We ran r²SCAN on the F-O pair (F off-centre on a vacant Ni site and O off-centre on a vacant Ni site) in NiAl [Pm-3m] (CsCl type structure, 108-site supercell) (remark: the two sharing one site, which wasn't tried, may be lower) and found that its F–O distance in the lowest-energy configuration found is 2.57 Å.